Computed values

* Se-doped Al48N48 under −1% strain: HSE (32% exact exchange) energy over the unstrained binaries 14 meV per cation
* C-doped Al18Ga30N48 under +2% strain: HSE (32% exact exchange) energy over the unstrained binaries 14 meV per cation